Simulation summary

| Formula | Symmetry | Method | Remark | Formation energy referenced to the I4/mcm phases of AuIn2 and CuIn2 [meV atom⁻¹] |
|---|---|---|---|---|
| CuAu3In8 | P422 | r2SCAN+SOC | doubtful: it includes the strain energy of another functional's geometry | -4.924 |